| Formula | Space group | Method | Result |
|---|---|---|---|
| trigonal W₄S₃Se₃Te₂ | P3m1, no. 156 | r2SCAN+D3(BJ) | a-axis lattice constant 3.301 Å; unit-cell edge length c 26.24 Å |
| monoclinic HfSnGe₂O₈ | P2, no. 3 | r2SCAN | volumetric mass density 7.454 g/cm3; mean nearest-neighbour distance 1.916 Å; a-axis lattice constant 4.561 Å; cell parameter along the b axis 5.535 Å; unit-cell edge length c 5.035 Å; β angle of the conventional unit cell 90.54 degrees |